{"compound": "CaMgS₂", "space_group": "P3m1", "method": "r²SCAN+rVV10", "net magnetic moment μ [μB/atom]": 0.0}
{"compound": "Cu₂Zn₃Ga₂", "space_group": "Ibam", "method": "r2SCAN", "net magnetic moment μ [μB/atom]": 0.0}
{"compound": "MnSn₂O₅", "space_group": "P1̄", "method": "HSE06", "net magnetic moment μ [μB/atom]": 0.0}
{"compound": "Cu₂SiSe₃", "space_group": "Imm2", "method": "HSE06", "net magnetic moment μ [μB/atom]": 0.0}
{"compound": "AgCd2AlS4", "space_group": "P-6m2", "method": "r2SCAN", "net magnetic moment μ [μB/atom]": 0.0}
{"compound": "sodium cerate (Na₂CeO₃)", "space_group": "C2/c", "method": "r2SCAN", "net magnetic moment μ [μB/atom]": 0.0}
{"compound": "ZrAu", "space_group": "P4/mmm", "method": "r2SCAN", "net magnetic moment μ [μB/atom]": 0.0}
{"compound": "Co₂Ni₂Cu", "space_group": "P3̄m1", "method": "r2SCAN", "remark": "the magnetic order is undecided", "net magnetic moment μ [μB/atom]": 0.0}
{"compound": "Mo4AgB4Sb", "space_group": "P2221", "method": "r2SCAN", "net magnetic moment μ [μB/atom]": 0.0}
{"compound": "CsTeOF₅", "space_group": "P1", "method": "r2SCAN", "net magnetic moment μ [μB/atom]": 0.0}
{"compound": "Mg₅Te₄Se", "space_group": "R3̄m", "method": "HSE06+D3", "net magnetic moment μ [μB/atom]": 0.0}
{"compound": "Cs2HfO2(O2)", "space_group": "C2/c", "method": "HSEsol", "net magnetic moment μ [μB/atom]": 0.0}
{"compound": "KPtCu", "space_group": "P4/nmm", "method": "r²SCAN+rVV10", "net magnetic moment μ [μB/atom]": 0.0}
{"compound": "Be₃SiPS₂Cl₃", "space_group": "C222", "method": "r²SCAN+rVV10", "net magnetic moment μ [μB/atom]": 0.0}
{"compound": "CaGd2O3", "space_group": "I4/mmm", "method": "r2SCAN", "net magnetic moment μ [μB/atom]": 0.0}
{"compound": "LiCu₃SiSe₄", "space_group": "Pnma", "method": "r2SCAN", "net magnetic moment μ [μB/atom]": 0.0}
{"compound": "Li₆Zn₆V₅SbO₂₄", "space_group": "P1", "method": "r2SCAN", "net magnetic moment μ [μB/atom]": 0.0}
{"compound": "Fe₂AlV₃O₁₂", "space_group": "Cmcm", "method": "r²SCAN+U", "net magnetic moment μ [μB/atom]": 0.0}
{"compound": "SrY₂Sc₂HfO₆(O₂)₃", "space_group": "Cm", "method": "r2SCAN", "net magnetic moment μ [μB/atom]": 0.0}
{"compound": "Ho₂PdSn₆", "space_group": "Cmmm", "method": "r2SCAN", "remark": "4f moments left out", "net magnetic moment μ [μB/atom]": 0.0}
{"compound": "marcasite-type cobalt diselenide", "method": "r²SCAN+rVV10", "net magnetic moment μ [μB/atom]": 0.3}
{"compound": "ScSnSbO₆", "space_group": "P4₂nm", "method": "r2SCAN", "net magnetic moment μ [μB/atom]": 0.0}
{"compound": "Pd6Ge2Te", "space_group": "P-62m", "method": "r²SCAN+rVV10", "net magnetic moment μ [μB/atom]": 0.0}
{"compound": "SrCa₂Pb₄S₇", "space_group": "C2/m", "method": "r²SCAN+rVV10", "net magnetic moment μ [μB/atom]": 0.0}
{"compound": "Ti₂IrBe", "space_group": "Fm3̄m", "method": "r2SCAN", "net magnetic moment μ [μB/atom]": 0.1}
{"compound": "Ag3CdGa2Te6", "space_group": "Pm", "method": "r2SCAN", "net magnetic moment μ [μB/atom]": 0.0}
{"compound": "Rh₂GaAl", "space_group": "Fm3̄m", "method": "r2SCAN", "net magnetic moment μ [μB/atom]": 0.0}
{"compound": "ScAu2Ga", "space_group": "Cmcm", "method": "r2SCAN", "net magnetic moment μ [μB/atom]": 0.0}
{"compound": "BaNbCN", "space_group": "Cmce", "method": "r2SCAN", "net magnetic moment μ [μB/atom]": 0.0}
{"compound": "Y₂MgSe₄", "space_group": "Fd3̄m", "method": "r2SCAN", "net magnetic moment μ [μB/atom]": 0.0}
{"compound": "KLi8Ba15Sc8Si16", "space_group": "P1", "method": "r²SCAN+rVV10", "net magnetic moment μ [μB/atom]": 0.0}
{"compound": "TlBi₄In₇S₁₈", "space_group": "Pm", "method": "r2SCAN", "net magnetic moment μ [μB/atom]": 0.0}